DFT results

Formula & System & Method & Remark & Energy change from the stoichiometric interface (relative to O2 and H2 at 0 K, uncorrected) [eV per OH added] \\
\hline
FE Hf0.5Zr0.5O2(001) (Pca2_1) between Si-terminated CoSi2(001) plates with no voltage across them & 8 cation planes thick, ordered alloy, fluorite-type CoSi2 strained to fit the film, abrupt single-domain model, polarization counted from cubic fluorite, with 1/2 O added and 1/2 H added for each outermost cation at its top interface, polarized toward the top interface & PBEsol on r2SCAN+rVV10 geometries & not checked against measurements; the electrode is strained by up to 5.1%; an electrode reconstructed; includes any change in the interface's reconstruction & -3.86 \\